First-principles data

WC run on cubic perovskite lanthanum aluminium oxide, ε_[110] = +3%, uniaxial finished: average electron effective mass = 0.55 m_e
DFT (r2SCAN) run on Ag4Au3In5 [Cm], biaxial ε∥ = -0.75%, (010) plane finished: cell parameter a = 9.498 angstrom, b lattice parameter = 5.745 angstrom, unit-cell parameter c = 9.452 angstrom, theoretical density = 10.95 g cm⁻³, average nearest-neighbor distance = 2.796 angstrom, minimum distance from Au to its nearest neighbors = 2.721 angstrom
DFT (r2SCAN) run on O6Pb5Sn, ultrathin sheet (remark: doubtful) finished: ionization energy = 4.33 eV
hybrid DFT (HSE06) run on ZrO2 [P42/nmc], -3.6% biaxial strain in the (001) plane, other dimensions held finished: calculated smallest valence-to-conduction band gap at the same k-point = 6.086 eV [lab value: ZrO2 (tetragonal, P42/nmc): smallest direct gap = 5.87 eV (film, nanostructure, 5 nm layers in Al2O3 nanolaminate, Al2O3 absorption subtracted, optical transmission and reflection)]